First-principles data

We ran r2SCAN meta-GGA on Sc(Ga)–Li(Ga) in wurtzite gallium mononitride (spin state with total moment 2 μB for defect charge 0 and 1 μB for defect charge -1) (remark: the spin is unsure; this method missed its lab check) and found that its acceptor ionization energy (0/1-) is 0.26 eV and its (0/1-) thermodynamic transition level below the conduction band edge is 2.10 eV.

When the point defect Sb(La) in hexagonal lanthanum sesquioxide (spin state with total moment 1 μB for defect charge +1 and 0 μB for defect charge 0) is calculated with HSE06 hybrid DFT (remark: one charge is never the lowest (negative U)), the (1+/0) thermodynamic transition level above the valence band edge is 1.80 eV and the donor ionization energy (1+/0) is 3.44 eV.